At the DFT-HSE06 level, orthorhombic AgTl3H4 [Imm2] shows a median energy of the optical transitions of 3.696 eV. According to rev-vdW-DF2, HfTi2S6 [C2/m] has a median energy of the optical transitions of 1.987 eV. At the HSE06+D3(BJ) level, orthorhombic GaInTe3 [Cmc21] shows a median energy of the optical transitions of 3.960 eV. At the DFT-HSE06 level, cubic In4Au3CuZr4 [P-43m] shows a median energy of the optical transitions of 2.110 eV. At the DFT-HSE06 level, Cu2ZnGeSe4 [Fmm2] shows a median energy of the optical transitions of 5.268 eV. According to DD-RSH-CAM, trigonal Be8Se7O [P3m1] has a median energy of the optical transitions of 7.983 eV. According to DD-PBE0, SNAS (Sr3Al3Si2NbO14) has a median energy of the optical transitions of 13.74 eV. According to DFT-PBEsol, K4LiAg3Ti2S8 [P1] has a median energy of the optical transitions of 3.566 eV and an energy of mixing from K2Ag2TiS4 and K2Li2TiS4 in the P1 structure of -9.125 meV/atom. According to DFT-HSE06, triclinic Hf3In4O12 [P1] has a median energy of the optical transitions of 10.22 eV. According to B3PW91, MoSSe [Pnnm] has a median energy of the optical transitions of 5.073 eV. According to evGW@r²SCAN, Li10CuAgO8 [C2/m] has a median energy of the optical transitions of 9.141 eV. According to HSE06+D3(BJ), monoclinic Ga4TeSeS2 [Cm] has a median energy of the optical transitions of 5.636 eV. At the DFT-r2SCAN level, rhombohedral Al2BaB2O7 [R32] shows a median energy of the optical transitions of 12.53 eV. According to EV93, rocksalt PbSe [Fm-3m] has a median energy of the optical transitions of 2.905 eV. According to mTASK, Sr2Te3Se3 [Cm] has a median energy of the optical transitions of 4.036 eV. At the DFT-r2SCAN level, monoclinic Ta2ZnO6 [C2] shows a median energy of the optical transitions of 8.574 eV. At the HLE16 level, tetragonal NbTl2RbSe4 [I-42m] shows a median energy of the optical transitions of 4.808 eV. At the PBEsol+D3(BJ) level, triclinic ZnMg4SSe4 [P1] shows a median energy of the optical transitions of 5.835 eV. At the DFT-PBEsol level, orthorhombic NbScO4 [Pnc2] shows a median energy of the optical transitions of 6.561 eV. According to DFT-r2SCAN, ZnHgV2O7 [C2] has a median energy of the optical transitions of 5.938 eV and an energy of mixing from Zn2V2O7 and Hg2V2O7 in the C2/m structure of -4.332 meV/atom. At the DFT-r2SCAN level, cotunnite-type ZrO2 [Pnma] shows a median energy of the optical transitions of 8.369 eV. According to rev-vdW-DF2, monoclinic SbAsSSe2 [Cm] has a median energy of the optical transitions of 2.139 eV and an energy of mixing from Sb2SSe2 and As2SSe2 in the R-3m structure of 5.534 meV/atom. According to rev-vdW-DF2, Sn3SiS4Te4 [P1] has a median energy of the optical transitions of 3.098 eV, an energy of mixing from SiSTe and SnSTe in the P21/c structure of -0.689 meV/atom and a hole mass (harmonic mean over directions) of 1.104 m_e. At the DFT-r2SCAN level, a Ge-on-O substitution (Ge_O) in rutile SnO2 (Ge doping level: 6.25%) shows a median energy of the optical transitions of 5.913 eV. According to DFT-PBEsol, AlGaO3 [P61] has a median energy of the optical transitions of 10.55 eV. According to LC-ωPBE, monoclinic Hg3Zn5Be2Te10 [Pm] has a median energy of the optical transitions of 9.874 eV. At the SOGGA11-X level, monoclinic NbTaCd2O7 [Cm] shows a median energy of the optical transitions of 11.72 eV. According to rSCAN, tetragonal Ag2CuLiCl4 [I-42m] has a median energy of the optical transitions of 8.561 eV. According to DFT-PBEsol, orthorhombic TiHfCdO5 [Cmc21] has a median energy of the optical transitions of 6.793 eV. At the TASK level, ullmannite-type BiIrSe shows a median energy of the optical transitions of 3.159 eV. According to r²SCAN-L, a Hg-on-Cd substitution (Hg_Cd) in cubic ZnCdRb2F6 [Fm-3m] (1 of 4 replaced) has a median energy of the optical transitions of 13.66 eV. According to DFT-r2SCAN, rhombohedral HfCdO3 [R-3] has a median energy of the optical transitions of 8.881 eV.